Computed values

Compound & Symmetry & System & Method & Remark & Result \\
\hline
GaAs(110) slab with each top Ga terminated by a single OH and each top As by a single H & - & Si atom (in C3H9Si; bonded to 3 C, and to O of the surface) of the adsorbed product of the step O-H* + SiMe3(NMe2) → O-SiMe3* + HNMe2, coverage 0.74 × 10¹⁴ cm⁻² & PBEsol ΔSCF on r²SCAN+rVV10 geometries & not checked against measurements; the surface is metastable, as it has a lower form; the product may have lower forms & Si 2p3/2 core-level shift (CLS) referenced to Si with one N and 3 C neighbors in the free SiMe3(NMe2) molecule -0.81 eV \\
cubic boron monoarsenide & - & H at an interstitial site adjacent to H at an interstitial site, q = 0, C3v & RPBE at r²SCAN's lattice & the cell may be too small & defect bond length d_H-As from a single-k-point calculation in the 64-site supercell 1.522 Å; shortest defect bond length d_H-B from a single-k-point calculation in the 64-site supercell 1.194 Å \\
4H-SiC(0001), with one H on each top Si atom & - & etch step (*C)3SiH + NF2(g) → (*C)3Si• + NHF2(g) (NF2• taking H), 0.98 nm² cell & transition-state theory on r²SCAN+rVV10 & this method missed its lab check on barriers; on the hexagonally stacked one of this polytype's two terraces; semilocal DFT tends to lower or remove radicals' barriers; the products lie above the transition state & log10(r/s⁻¹) for barrier crossing per vacant site from the gas at 1 Torr and 25 °C -7.7; log10(r/s⁻¹) for barrier crossing per vacant site from the gas at 1 Torr and 250 °C -3.3; log10(r/s⁻¹) for barrier crossing per vacant site from the gas at 1 Torr and 600 °C -0.7; decadic logarithm of the barrier-crossing rate constant in s⁻¹ from the adsorbed state at 25 °C 0.7 \\
wurtzite AlN & P63mc & O on N's site next to interstitial H, charge +1, spin 1/2, about Cs symmetry, nucleus: N with 4 Al at 1.89 to 1.91 Å and 1 H at 2.08 Å, 2.08 Å from the atom with the most spin, mean of 2 alike & PBEsol on HSE06 geometries & this charge is never the stable one & ¹⁴N isotropic hyperfine coupling constant 13.2 MHz; nitrogen-14 anisotropic hyperfine parameter (A∥ − a)/2 4.46 MHz; e²Qq/h (¹⁴N) 0.44 MHz; integrated spin magnetization in the atom's Voronoi volume 0.085 electrons \\
RhF$_{6}$* + H* → RhF$_{5}$* + HF* step on the (110) surface of RhAl with mixed Al/Rh termination & - & - & harmonic transition-state theory on rev-vdW-DF2 & this method missed its lab check on barriers; the surface itself rearranges; only an estimate, as no saddle converged & log10 of the reverse rate constant in s⁻¹ at 300 °C, per site at unit coverages -8.6 \\
hydroxylated α-cristobalite SiO$_{2}$(101) (single silanols, 4.9 OH/nm²) & - & band of the C-C stretch of CH3 bonded to C (mixed with the rock of CH3 bonded to C; bend of CH bonded to two C and Ru; one mode per cell) at the reacting site after the step O-H* + Ru(EtCp)(dmpd) → O-Ru(EtCp)* + Hdmpd (dmpd = 2,4-dimethylpentadienyl), 1.6 nm² supercell & r²SCAN+rVV10 & the product may have lower forms & average length of the stretching bonds 1.525 Å; Cartesian IFC between the bonded atoms in the bond direction 18.3 eV/Å²; relative contribution of the named vibration to the band 27 % \\
a 3-atom Mo cluster on a free monolayer of MoS2, with one top S in 16 missing & - & lowest form found, unreacted with the surface & r²SCAN+rVV10 & this method missed its lab check; each separated part has a vacancy of its own; rests on an intact structure that is metastable against reacting with the surface; the flat form isn't level & binding energy per atom relative to isolated adatoms (positive = bound) -0.20 eV; adatom detachment energy (one atom, final state an isolated adatom) -0.50 eV \\
gaseous V(OH)4 & - & name: tetrahydroxovanadium & ωB97M-V//ωB97X-D3(BJ) & not checked against measurements & adiabatic ionization potential 8.11 eV; VEA 0.58 eV; adiabatic EA 1.52 eV; anion vertical detachment energy 2.37 eV \\
copper dialuminide & No. 140 & free-standing 0.99 nm thick (110) film, 9 atomic layers, Al termination on both faces, as-cut d$_{12}$ = 1.35 Å to the subsurface Al layer, ordered N overlayer on the top face, coverage 4.9 atoms nm⁻², T = 300 K, I ∥ [001] & PBEsol on rescaled r²SCAN geometries & not checked against measurements & width-normalized ballistic conductance 6.64 G₀/nm; ballistic Landauer conductance per cross-sectional area G/A 0.519 ×10¹⁵ S/m²; ballistic G/A as a fraction of the bulk value 0.454; σ/σ$_{bulk}$ (same constant τ) 0.233; G$_{bal}$/G$_{bal}$,clean along the same crystal direction 0.560 \\
isolated neutral P–Ag atom pair & - & zero of energy at infinitely separated atoms, lowest electronic state obtained & scalar-relativistic LDA & not checked against measurements & interatomic potential at 1.2 Å 38.58 eV; interatomic potential at 1.3 Å 23.74 eV; interatomic potential at 1.4 Å 14.23 eV; interatomic potential at 1.5 Å 8.022 eV; interatomic potential at 1.6 Å 3.943 eV; interatomic potential at 1.8 Å -0.421 eV \\
cyclo[CH$_{2}$CH$_{2}$CH$_{2}$CH$_{2}$CH$_{2}$CH$_{2}$CH$_{2}$CH$_{2}$]* → cyclo[CH$_{2}$CH$_{2}$CH$_{2}$CH$_{2}$CH$_{2}$CH$_{2}$CH$_{2}$CH]* + H* on Ru(0001) & - & - & r²SCAN+rVV10//rev-vdW-DF2 & not checked against measurements & reaction energy with each species adsorbed separately -0.27 eV \\
an isolated pair of neutral Ge and La atoms & - & lowest electronic state found, relative to the separate atoms & scalar-relativistic CCSD(T) & not checked against measurements & interatomic potential at 2 Å 1.123 eV; interatomic potential at 2.2 Å -1.274 eV; interatomic potential at 2.4 Å -2.151 eV \\
NH$_{3}$* + O* -> NH$_{2}$* + OH* on Rh (111) & - & - & rev-vdW-DF2 & - & d(N–H) at the transition state for the bond being cleaved 2.11 Å; d(H–O) at the transition state for the incipient bond 0.99 Å; magnitude of the imaginary frequency at the transition state in the rigid-slab approximation 164 cm^-1; total net Bader charge of the adsorbed species in the TS geometry -0.68 e; zero-point energy contribution to the forward activation barrier -0.08 eV \\
the gas-phase dissociation POBr2 → POBr + Br & - & - & PBE0-D3(BJ)//ωB97X-D3(BJ) & not checked against measurements & bond dissociation energy at 0 K 1.33 eV \\
bridged organosilica glass (SiCOH) with 25% CH$_{2}$ and 75% O bridges (simulated as Si$_{32}$C$_{16}$O$_{48}$H$_{32}$) & - & one Ne atom, lowest-energy site in one cell, centered 2.33 Å from the nearest atom of the pristine glass, shortest contact Ne–H 2.45 Å & PBE0-D3(BJ) on r²SCAN+rVV10 geometries & not checked against measurements; the glass is a bond-switching model & energy of solution from the gas phase (negative if energetically favourable) -0.04 eV \\
C & Fd-3m & interstitial Br, in the lowest form on its migration path & r²SCAN & depends on the cell's size; this method missed its lab check & minimum eigenvalue of the elastic dipole tensor P(q = -1), electron chemical potential at the VBM (positive for a defect that expands the host) 57.3 eV; elastic dipole P$_{mid}$ (intermediate eigenvalue, positive for outward expansion of the crystal), charge -1, E$_{F}$ = VBM 58.1 eV; maximum principal elastic dipole, charge -1, E$_{F}$ − E$_{VBM}$ = 0 (positive for expansion) 103.0 eV \\